Calculated properties

amorphous In-Zn mixed oxide with a molar In-to-Zn ratio of 2:1, O atom (bonded to 3 In and 1 Zn; 2.74 Å from the defect) at an O vacancy holding two H (charge 0; as two H on metals; the missing O was bonded to 3 In and 1 Zn; nearest metals In at 2.0 Å, In at 2.1 Å, In at 2.4 Å, Zn at 2.7 Å and In at 3.3 Å)
functional: DFT (r2SCAN)
remark: not checked against measurements; a learned potential made the glass; with the core hole its sign may differ
ΔE_B(O 1s, initial state) with respect to the pristine-film O average: 0.31 eV
initial-state O 1s core-level binding energy shift relative to the same atom in the defect-free structure: 0.08 eV

a-In–Ga–Zn–O with cation ratio In:Ga:Zn = 3:1:1, O atom (bonded to 2 In, 1 Ga and 1 Zn; 3.06 Å from the defect) at an O vacancy holding one H (charge -1; as H on metal; the missing O was bonded to 2 In and 2 Zn; nearest metals Zn at 1.7 Å, In at 2.2 Å, Zn at 2.3 Å, In at 2.6 Å and Zn at 3.7 Å)
functional: DFT (r2SCAN)
remark: not checked against measurements; a learned potential made the glass; it may ionize in a larger cell; metals trap two of the electrons, and in HSE06 such forms are almost never as stable as charge +1; without the cell's charged background, about 0.2 eV higher per unit of positive charge; with the core hole its sign may differ
ΔE_B(O 1s, initial state) with respect to the pristine-film O average: 0.28 eV
initial-state O 1s core-level binding energy shift relative to the same atom in the defect-free structure: -0.20 eV

amorphous InGaZnO4 with a low mass density of 5.53 g cm⁻³, O atom (bonded to 2 In and 1 Ga; to 3 In and 1 Ga without the defect; 2.91 Å from the defect) at an O vacancy with one H 2.6 Å away (charge -1; as H on metal; the missing O was bonded to 2 In and 1 Zn; the metals nearest to the vacant site are In at 1.5 Å, In at 1.9 Å, Zn at 3.3 Å, Zn at 3.4 Å and Zn at 3.5 Å)
functional: DFT (r2SCAN)
remark: not checked against measurements; a learned potential made the glass; the structure isn't a minimum in HSE06; metals trap two of the electrons, and in HSE06 such forms are almost never as stable as charge +1; without the cell's charged background, about 0.2 eV higher per unit of positive charge; with the core hole its sign may differ
ΔE_B(O 1s, initial state) with respect to the pristine-film O average: -0.22 eV
initial-state O 1s core-level binding energy shift relative to the same atom in the defect-free structure: -0.45 eV

amorphous In-Zn oxide (In:Zn = 1:2), O atom (bonded to 1 In and 3 Zn; 2.98 Å from the defect) at an O vacancy holding two H (charge 0; as two H on metals; the missing O was bonded to 2 In and 2 Zn; nearest metals In at 2.1 Å, Zn at 2.2 Å, Zn at 2.4 Å, In at 2.8 Å and Zn at 3.0 Å)
functional: DFT (r2SCAN)
remark: not checked against measurements; a learned potential made the glass; includes a lasting rearrangement of the glass; with the core hole its sign may differ
ΔE_B(O 1s, initial state) with respect to the pristine-film O average: 0.04 eV
initial-state O 1s core-level binding energy shift relative to the same atom in the defect-free structure: 0.04 eV

a-In–Ga–Zn–O with cation ratio In:Ga:Zn = 5:1:3, O atom (bonded to 3 In and 1 Zn; 2.87 Å from the defect) at an O vacancy with one H 2.4 Å away (charge -1; as H on metal; the missing O was bonded to 2 In, 1 Ga and 1 Zn; the metals nearest to the vacant site are In at 1.5 Å, In at 1.8 Å, Zn at 2.6 Å, Ga at 2.9 Å and Zn at 3.7 Å)
functional: DFT (r2SCAN)
remark: not checked against measurements; a learned potential made the glass; it may ionize in a larger cell; metals trap two of the electrons, and in HSE06 such forms are almost never as stable as charge +1; without the cell's charged background, about 0.2 eV higher per unit of positive charge; with the core hole its sign may differ
ΔE_B(O 1s, initial state) with respect to the pristine-film O average: -0.10 eV
initial-state O 1s core-level binding energy shift relative to the same atom in the defect-free structure: -0.09 eV

amorphous In-Ga oxide (In:Ga = 2:1), O atom (bonded to 2 In and 1 Ga; 3.91 Å from the defect) at interstitial H (charge +1; as a hydroxyl; nearest metals Ga at 2.4 Å, Ga at 2.4 Å, Ga at 2.4 Å, In at 2.8 Å and In at 2.9 Å)
functional: DFT (r2SCAN)
remark: not checked against measurements; a learned potential made the glass; without the cell's charged background, about 0.2 eV higher per unit of positive charge; with the core hole its sign may differ
ΔE_B(O 1s, initial state) with respect to the pristine-film O average: -0.28 eV
initial-state O 1s core-level binding energy shift relative to the same atom in the defect-free structure: 0.28 eV

a-In–Ga–Zn–O with cation ratio In:Ga:Zn = 2:1:2, O atom (bonded to 1 In, 1 Ga and 2 Zn; 2.95 Å from the defect) at an O vacancy holding one H (charge -1; as H on metal; the missing O was bonded to 2 In and 1 Ga; nearest metals Ga at 1.6 Å, In at 1.6 Å, In at 2.8 Å, Ga at 3.2 Å and Zn at 3.5 Å)
functional: DFT (r2SCAN)
remark: not checked against measurements; a learned potential made the glass; it may ionize in a larger cell; metals trap two of the electrons, and in HSE06 such forms are almost never as stable as charge +1; without the cell's charged background, about 0.2 eV higher per unit of positive charge; with the core hole its sign may differ
ΔE_B(O 1s, initial state) with respect to the pristine-film O average: -0.02 eV
initial-state O 1s core-level binding energy shift relative to the same atom in the defect-free structure: 0.01 eV

a-In–Ga–Zn–O with cation ratio In:Ga:Zn = 3:2:1, O atom (bonded to 3 In and 1 Zn; 2.42 Å from the defect) at an O vacancy (charge +2; the missing O was bonded to 1 In, 1 Ga and 2 Zn; nearest metals Ga at 2.3 Å, Zn at 2.3 Å, Zn at 2.5 Å, In at 2.6 Å and Zn at 3.1 Å)
functional: DFT (r2SCAN)
remark: not checked against measurements; a learned potential made the glass; without the cell's charged background, about 0.2 eV higher per unit of positive charge; with the core hole its sign may differ
ΔE_B(O 1s, initial state) with respect to the pristine-film O average: 0.04 eV
initial-state O 1s core-level binding energy shift relative to the same atom in the defect-free structure: 0.17 eV